DFT results

HISS run on near-interfacial O_i defect in an a-Al₂O₃/a-In₃GaZn₂O₈ stack, 2.2 Å into the amorphous Al2O3 from interface 1, bonded to 1 Al + 1 In + 1 O at charge +2, bonded to 2 Al + 1 In at charge -2, Fermi level at the VBM of amorphous In3GaZn2O8, against O2 molecules (remark: one site in one model; the defect moves or rebonds away from this site; its depth differs with its charge; not checked against measurements) finished: formation energy (charge -2) = 6.31 eV
ωB97M-V/C-PCM//B3LYP-D4 run on hydrolysis of SiH₂(OH)–GeH₃ (a cluster mimicking SiGe) at the Si–Ge bond promoted by NH₃(aq), microsolvated by 3 extra waters, 1 mol/L etchant, associative route (remark: this method missed its lab check; the change with temperature is unreliable; ωB97M-V's barriers for Ge and SiGe are far above those from measured etch rates) finished: log10 of the Eyring rate per bond in s⁻¹ (80 °C, 1 mol/L of etchant) = 3.5
HSE06 run on AlN (aluminum nitride), N-B pair (Nᵢ–B(Al)), charge 0, spin 1/2, about Cs symmetry, nucleus: Al with 5 N at 1.86 to 2.28 Å, 2.28 Å from the atom with the most spin, mean of 2 alike (remark: the isotropic part lacks core polarization) finished: isotropic ²⁷Al hyperfine coupling a = 20.7 MHz, axial ²⁷Al hyperfine coupling b (A∥ = a + 2b) = 2.87 MHz
r2SCAN run on sinoite (Si₂N₂O), Zr interstitial migration, path: the lowest for long-range travel along one line, charge +2 (remark: the supercell may bias an open shell's anisotropy; not checked against measurements) finished: slope of the migration barrier with tensile biaxial strain in the (001) plane = -82 meV/%, slope of the migration barrier with tensile strain under uniaxial stress along [100] = -14 meV/%